Na₃NbSe₄ [I4̄3m, #217]
functional: GGA-PBE
crystallographic density Dx: 3.74 g/cm3
energy relative to the most stable decomposition products: -28 meV per atom
cohesive energy of the solid: 3.56 eV per atom

U₂Co₂In [P4/mbm, #127]
functional: r²SCAN
total magnetic moment per atom: 0.63 μB/atom

RbCo₂F₆ [F4̄3m, #216], transition: Curie
functional: r2SCAN+U fit to orders, mean field
mean-field Curie temperature from energy mapping: 395 K

Pt4AlSi [P4/nmm]
functional: r²SCAN
r2SCAN resistivity of a square wire of width 8 nm at 300 K: 20.6 μΩ-cm

Ni2SnGe [Pmn21]
functional: r²SCAN
E_f: -0.19 eV per atom

Sb₃AsO₆ [P1̄, #2]
functional: r²SCAN
total magnetic moment per atom: 0.00 μB/atom

ScFe₂B₂ [I4/mmm, #139]
functional: GGA-PBE
largest atom-resolved magnetic moment: 1.52 μB
magnetization: 0.67 T
unsigned degree of spin polarisation at EF: 1 %
E(lowest non-FM order) − E(FM): 4 meV per magnetic atom

Ca₃La₂Ge₃ [P6₃/mcm, #193]
functional: r²SCAN
crystallographic density Dx: 4.26 g/cm3
energy relative to the most stable decomposition products: 47 meV per atom
cohesive energy of the solid: 4.00 eV per atom
DOS at the Fermi level: 0.12 per eV per atom